DFT (r2SCAN) predicts that Sb_Si in beta-trisilicon tetranitride [P63/m] (charge +1) (remark: such values missed their lab check) has an initial-state ΔE_B(N 1s), defective minus perfect crystal, for a single atom 1.9 Å from the defect centre (lower signed value of 2 site types there) of 1.11 eV, an initial-state ΔE_B(N 1s) w.r.t. perfect crystal (avg. of 3 atoms at r = 1.9 Å from defect center, higher-valued of 2 site types at this r) of 1.23 eV, an initial-state shift in N 1s core-electron binding energy (ΔCEBE) from its perfect-crystal value, for a single atom 2.9 Å from the defect center of 0.93 eV and a N 1s core-electron binding energy shift ΔCEBE referenced to defect-free bulk (initial-state model, mean of 3 atoms at a distance of 3.3 Å from the defect centre) of 0.67 eV.